Calculated properties

According to r2SCAN-L, a Bi-for-Ta substitution in RuTaSr₂O₆ in Fm-3m (1 in 4) (remark: doubtful: it includes the strain energy of another functional's geometry) has a ΔE_sub of 8.70 eV.
According to PET-OMat-S (machine-learned potential), a Pt-for-Rh substitution in Heusler SnCuRh₂ in Fm-3m (1 in 16) has a ΔE_sub of 0.00 eV.
According to optPBE-vdW, Bi substituting for Sn in Cd2HfSnO6 in R3 (1 in 4) (remark: doubtful: it includes the strain energy of another functional's geometry) has a ΔE_sub of 2.59 eV.
According to PET-OMat-S+D3(BJ) (machine-learned potential), a Sn-for-Ti substitution in Ti₂ZrH₄ in Fd-3m (1 in 16) has a ΔE_sub of -1.08 eV.
At the PBEsol level, Se substituting for Mg (site 2 of 2) in Mg3V2O8 in Cmce (1 in 6) shows a ΔE_sub of 7.07 eV.
According to LDA, a Bi-for-Si substitution in TaSi₂ in P3₂12 (1 in 18) (remark: doubtful: it includes the strain energy of another functional's geometry) has a ΔE_sub of 3.26 eV.
At the PET-OMAD-S+D3(BJ) (machine-learned potential) level, a Ba-for-Cs substitution (next to 1 Bi, 4 Cs, 3 Rb and 3 Sb) in Cs₄Rb₂SbBi in P-6m2 (1 in 16) shows a ΔE_sub of -0.31 eV.
At the GAM level, an In-for-Mg substitution in GaMgBa in P4/nmm (1 in 8) shows a ΔE_sub of -0.44 eV.
According to r2SCAN, a Bi-for-Zr substitution (8-fold site) in D88 Zr₅Si₃ (1 in 20) has a ΔE_sub of 3.38 eV.
According to MACE-MPA-0 (machine-learned potential), a K-for-Sr substitution in Mg₄SrGe₃ in P4/mmm (1 in 4) has a ΔE_sub of 1.20 eV.
According to optB88-vdW, a Sc-for-Te substitution in TeO₂ in C2/c (1 in 8) (remark: doubtful: it includes the strain energy of another functional's geometry) has a ΔE_sub of -4.64 eV.
At the PET-OMat-S (machine-learned potential) level, an Au-for-Ag substitution (next to 8 Ag and 4 Sn) in Sn₂Ag₅ in P-1 (1 in 20) shows a ΔE_sub of -0.18 eV.
According to HSE06, a N-for-O substitution in GaBiO₃ in R-3 (1 in 24) (remark: doubtful: it relaxed to a cell whose proportions differ from the given one's by over 8%) has a ΔE_sub of 4.73 eV.
According to HSE06, a Cl-for-C substitution (site 2 of 3) in Nb₈C₃N₅ in Amm2 (1 in 6) has a ΔE_sub of 0.68 eV.
According to PBEsol, a P-for-S substitution (5-fold site) in Co₈RhS₈ in I4/mmm (1 in 16) has a ΔE_sub of 0.15 eV.
According to r2SCAN+rVV10, a Ga-for-Be substitution in CdBeSe₂ in I-42d (1 in 8) (remark: doubtful: it includes the strain energy of another functional's geometry) has a ΔE_sub of 1.95 eV.